First-principles data

transition-state theory on PBEsol with r²SCAN+rVV10's prefactor predicts that a single Mn atom adsorbed on Mo(110) at a biaxial strain of −1.5% (remark: not checked against measurements) has a single-path hopping rate in the most favourable direction at 25 °C of 1.5e+07 s⁻¹, a single-path hopping rate in the most favourable direction at 100 °C of 1.7e+08 s⁻¹, a single-path hopping rate in the most favourable direction at 250 °C of 2.5e+09 s⁻¹ and a single-path hopping rate in the most favourable direction at 400 °C of 1.1e+10 s⁻¹.
transition-state theory on RPBE with r²SCAN+rVV10's prefactor gives a single W adatom on Ru(0001) with 0.25 ML Ir substituted into the top layer (remark: not checked against measurements; the added element's arrangement is assumed) a single-path hopping rate in the most favourable direction at 25 °C of 6.4 s⁻¹, a single-path hopping rate in the most favourable direction at 100 °C of 1400 s⁻¹, a single-path hopping rate in the most favourable direction at 250 °C of 620000 s⁻¹ and a single-path hopping rate in the most favourable direction at 400 °C of 1.8e+07 s⁻¹.
transition-state theory on r²SCAN+rVV10 with PBEsol's prefactor predicts that an isolated Pb adatom on Ti(0001) (remark: this method missed its lab check on barriers; only a scale, as the barrier is under 3 kT) has a single-path hopping rate in the most favourable direction at 25 °C of 1.6e+10 s⁻¹, a single-path hopping rate in the most favourable direction at 100 °C of 2.8e+10 s⁻¹, a single-path hopping rate in the most favourable direction at 250 °C of 5.3e+10 s⁻¹ and a single-path hopping rate in the most favourable direction at 400 °C of 7.6e+10 s⁻¹.
transition-state theory on rev-vdW-DF2 with r²SCAN+rVV10's prefactor predicts that a single Ni atom adsorbed on clean MgO(100) (remark: the same calculation in r2SCAN+rVV10 missed its lab check on barriers; assumes that the spin changes freely along the path) has a single-path hopping rate in the most favourable direction at 25 °C of 0.055 s⁻¹, a single-path hopping rate in the most favourable direction at 100 °C of 29 s⁻¹, a single-path hopping rate in the most favourable direction at 250 °C of 36000 s⁻¹ and a single-path hopping rate in the most favourable direction at 400 °C of 1.9e+06 s⁻¹.
transition-state theory on r²SCAN+rVV10 gives an isolated Ag adatom on W(100) (remark: this method missed its lab check on barriers; the slab's magnetism may be an artefact) a single-path hopping rate in the most favourable direction at 25 °C of 39000 s⁻¹, a single-path hopping rate in the most favourable direction at 100 °C of 1.3e+06 s⁻¹, a single-path hopping rate in the most favourable direction at 250 °C of 7.7e+07 s⁻¹ and a single-path hopping rate in the most favourable direction at 400 °C of 7.2e+08 s⁻¹.
transition-state theory on PBEsol with r²SCAN+rVV10's prefactor gives a single Cl adatom on Ir(100) (remark: the same calculation in r2SCAN+rVV10 missed its lab check on barriers) a single-path hopping rate in the most favourable direction at 25 °C of 1.6e+10 s⁻¹, a single-path hopping rate in the most favourable direction at 100 °C of 5.5e+10 s⁻¹ and a single-path hopping rate in the most favourable direction at 250 °C of 2.2e+11 s⁻¹.
transition-state theory on RPBE with r²SCAN+rVV10's prefactor predicts that an isolated Na adatom on the clean (010) surface of NiSi (space group Pnma, shortest axis b) (remark: the same calculation in r2SCAN+rVV10 missed its lab check on barriers; the thin slab distorts; the surface is metastable, as it has a lower form; only a scale, as the barrier is under 3 kT) has a single-path hopping rate in the most favourable direction at 400 °C of 1.2e+11 s⁻¹.
transition-state theory on RPBE with r²SCAN+rVV10's prefactor gives an isolated Si adatom on Ag(100) (remark: the same calculation in r2SCAN+rVV10 missed its lab check on barriers) a single-path hopping rate in the most favourable direction at 25 °C of 0.026 s⁻¹, a single-path hopping rate in the most favourable direction at 100 °C of 19 s⁻¹, a single-path hopping rate in the most favourable direction at 250 °C of 37000 s⁻¹ and a single-path hopping rate in the most favourable direction at 400 °C of 2.5e+06 s⁻¹.
transition-state theory on PBEsol predicts that an isolated Cu adatom on 2 ML of pseudomorphic Co on Rh(111) (remark: not checked against measurements; the adatom is metastable, as it's lower once it enters or rearranges the surface; the added element's arrangement is assumed) has a single-path hopping rate in the most favourable direction at 25 °C of 1e+11 s⁻¹.
transition-state theory on r²SCAN+rVV10 gives a single Ta atom adsorbed on Al(111) at a biaxial strain of −1.5% (remark: not checked against measurements; the prefactor is assumed, and may be tenfold off) a single-path hopping rate in the most favourable direction at 25 °C of 1.9e+10 s⁻¹, a single-path hopping rate in the most favourable direction at 100 °C of 7.6e+10 s⁻¹ and a single-path hopping rate in the most favourable direction at 250 °C of 4e+11 s⁻¹.
transition-state theory on r²SCAN+rVV10 predicts that an isolated In adatom on Au(100) (remark: this method missed its lab check on barriers) has a single-path hopping rate in the most favourable direction at 25 °C of 170000 s⁻¹, a single-path hopping rate in the most favourable direction at 100 °C of 4.7e+06 s⁻¹, a single-path hopping rate in the most favourable direction at 250 °C of 2.1e+08 s⁻¹ and a single-path hopping rate in the most favourable direction at 400 °C of 1.7e+09 s⁻¹.
transition-state theory on rev-vdW-DF2 predicts that an isolated P adatom on clean β-Mo$_2$N(001) (remark: the same calculation in r2SCAN+rVV10 missed its lab check on barriers) has a single-path hopping rate in the most favourable direction at 25 °C of 1.1e-23 s⁻¹, a single-path hopping rate in the most favourable direction at 100 °C of 1.7e-16 s⁻¹, a single-path hopping rate in the most favourable direction at 250 °C of 2.6e-08 s⁻¹ and a single-path hopping rate in the most favourable direction at 400 °C of 0.00090 s⁻¹.
transition-state theory on r²SCAN+rVV10 with rev-vdW-DF2's prefactor predicts that a single Al adatom on bare RuO2(110) (remark: this method missed its lab check on barriers; the slab's magnetism may be an artefact) has a single-path hopping rate in the most favourable direction at 25 °C of 0.088 s⁻¹, a single-path hopping rate in the most favourable direction at 100 °C of 88 s⁻¹, a single-path hopping rate in the most favourable direction at 250 °C of 240000 s⁻¹ and a single-path hopping rate in the most favourable direction at 400 °C of 1.9e+07 s⁻¹.
transition-state theory on RPBE predicts that an isolated F adatom on Ni(100) (remark: the same calculation in r2SCAN+rVV10 missed its lab check on barriers) has a single-path hopping rate in the most favourable direction at 25 °C of 1.9e+10 s⁻¹, a single-path hopping rate in the most favourable direction at 100 °C of 5.9e+10 s⁻¹ and a single-path hopping rate in the most favourable direction at 250 °C of 2.2e+11 s⁻¹.
transition-state theory on PBEsol with r²SCAN+rVV10's prefactor gives a single Ni adatom on clean α-Al$_2$O$_3$(0001) (remark: the same calculation in r2SCAN+rVV10 missed its lab check on barriers; functionals disagree on its spin) a single-path hopping rate in the most favourable direction at 25 °C of 1.2e+06 s⁻¹, a single-path hopping rate in the most favourable direction at 100 °C of 2.6e+07 s⁻¹, a single-path hopping rate in the most favourable direction at 250 °C of 8.2e+08 s⁻¹ and a single-path hopping rate in the most favourable direction at 400 °C of 5.6e+09 s⁻¹.
transition-state theory on HSE06//r²SCAN+rVV10 with r²SCAN+rVV10's prefactor gives a single Ge adatom supported on a MoSe$_2$ monolayer sheet (remark: the same calculation in r2SCAN+rVV10 missed its lab check on barriers; functionals disagree on its spin) a single-path hopping rate in the most favourable direction at 25 °C of 2.1e+08 s⁻¹, a single-path hopping rate in the most favourable direction at 100 °C of 1e+09 s⁻¹, a single-path hopping rate in the most favourable direction at 250 °C of 5.9e+09 s⁻¹ and a single-path hopping rate in the most favourable direction at 400 °C of 1.6e+10 s⁻¹.